Calculated properties

Formula	Space group	Case	Method	Remark	Highest Γ-point phonon frequency [1/cm]
Al3ZnIn2	P4/mmm	-	GGA-PBEsol	without LO-TO splitting	212
calcium hexafluoroplumbate	R3̄, no. 148	-	r²SCAN	without LO-TO splitting	551
AlSeH	P1, no. 1	using the GaSeH cell parameters	r2SCAN+D3(BJ)	doubtful: the differences between the cells may be largely numerical noise or rounding; without LO-TO splitting	4360
Co₂Fe₃	C2/m, no. 12	-	GGA-PBEsol	without LO-TO splitting	307
CaAgSb	P6₃mc, no. 186	-	GGA-PBEsol	without LO-TO splitting	218
Y₆AlGaN₂	Fm3̄m, no. 225	shear strain of +2.25% between the [110] and [001] directions	HSE	without LO-TO splitting	441
AuCuHgSnS₄	I4̄, no. 82	-	GGA-PBEsol	without LO-TO splitting	320
BaCaAu₄Si₄	Cmmm, no. 65	-	r²SCAN	without LO-TO splitting	392